Simulation summary

According to derived from HSE06 and from an estimate of the branch point (r2SCAN), MgGa2GeO6 in P21/c has a shifted height of the branch point above the conduction-band bottom of -0.695 eV.